{"formula": "Mn4Fe2Pt2PdNi", "sg": "I4mm", "xc": "N12", "net magnetic moment [μB per atom]": 1.87}
{"formula": "orthorhombic Co3NiSiGe", "sg": "Pmn21", "xc": "SOGGA", "net magnetic moment [μB per atom]": 0.26}
{"formula": "tetragonal HoAu2", "sg": "I4/mmm", "xc": "PBEsol", "net magnetic moment [μB per atom]": 1.24}
{"formula": "orthorhombic PuBr3", "sg": "Cmcm", "xc": "r2SCAN+D3(BJ)", "net magnetic moment [μB per atom]": 1.25}